Computed values

HISS predicts that monoclinic La3Co2Ge4 (C2/m, No. 12) has a calculated energy gap of 0.00 eV.
HISS+SOC predicts that hexagonal TaIrCo (P6_3/mmc, No. 194) has a calculated energy gap of 0.00 eV.
HISS gives MgCo4Ga3 (R-3m) a calculated energy gap of 0.00 eV.
PBE0 predicts that AlGa3PAs2Sb (P1) has a calculated energy gap of 2.00 eV.
HSEsol predicts that monoclinic Mg3PdZn (C2/m, No. 12) has a calculated energy gap of 0.00 eV.
DFT (PBEsol) gives tetragonal Li2AgAsSe4 (I-42m, No. 121) a calculated energy gap of 0.72 eV.
HISS predicts that the (10-11) surface of rhombohedral Pt7Ag6 (R-3m, No. 166) (4.5 Å slab) has a calculated energy gap of 0.00 eV.
DFT (r2SCAN) gives the (100) surface of tetragonal Ge2C (I-4m2, No. 119) (3.5 Å slab) a calculated energy gap of 0.00 eV.